Computed values

TASK gives a cadmium-on-palladium substitution in tetragonal PdCoY2C (P4/mmm, no. 123) (1 out of 6) a mean density of states in a window of roughly ±0.4 eV centred on EF of 0.404 states/eV per atom.
hybrid DFT (HSE06) gives a neutral gallium antisite on the titanium site (next to 2 Ga, 4 Ir and 8 Ti) in tetragonal Ga2IrTi5 (I4/mmm, no. 139) (32-atom supercell) a mean density of states in a window of roughly ±0.4 eV centred on EF of 0.506 states/eV per atom.
hybrid DFT (HSE06) predicts that Ir7Al (Fm-3m) has a mean density of states in a window of roughly ±0.4 eV centred on EF of 0.546 states/eV per atom.
DFT (r2SCAN) gives a copper-on-gold substitution in tetragonal Au2Zr (I4/mmm, no. 139) (1 out of 18) a mean density of states in a window of roughly ±0.4 eV centred on EF of 0.498 states/eV per atom.
MGGAC gives orthorhombic CrInCuS4 (Imma, no. 74) a mean density of states in a window of roughly ±0.4 eV centred on EF of 0.474 states/eV per atom, an electron spin polarization in an energy window around EF of 50.30 % and a largest local spin magnetic moment μ_spin of 2.906 μ_B.
DFT-PBEsol predicts that a neutral boron vacancy defect in hexagonal Zr2BTe (P6_3/mmc, no. 194) (32-atom supercell) has a mean density of states in a window of roughly ±0.4 eV centred on EF of 0.444 states/eV per atom.
vdW-DF2 predicts that Zr3TiAu4In8 (I4/mmm) has a mean density of states in a window of roughly ±0.4 eV centred on EF of 0.476 states/eV per atom.
DFT (r2SCAN) gives orthorhombic Pt2NiCo21 (Immm, no. 71) a mean density of states in a window of roughly ±0.4 eV centred on EF of 0.863 states/eV per atom, an electron spin polarization in an energy window around EF of -70.11 %, a largest local spin magnetic moment μ_spin of 2.005 μ_B and an energy relative to the composition-weighted average of Co7Pt and Co7Ni in their Fm-3m forms of 1.482 meV/atom.
DFT-PBEsol predicts that the neutral boron interstitial in cubic NiLiH3 (Pm-3m, no. 221) (40-atom supercell) has a mean density of states in a window of roughly ±0.4 eV centred on EF of 0.142 states/eV per atom.
OFR2 gives a zinc-on-arsenic substitution (next to 6 Zr) in trigonal Zr3HfSb2As2 (P3m1, no. 156) (1 out of 8) a mean density of states in a window of roughly ±0.4 eV centred on EF of 0.434 states/eV per atom.
DFT-PBEsol predicts that La6CuSe5 (C2/m) has a mean density of states in a window of roughly ±0.4 eV centred on EF of 0.636 states/eV per atom.
AM05 predicts that a barium-on-calcium substitution in orthorhombic InNi4Ca2Sb3 (C222, no. 21) (1 out of 6) has a mean density of states in a window of roughly ±0.4 eV centred on EF of 0.591 states/eV per atom.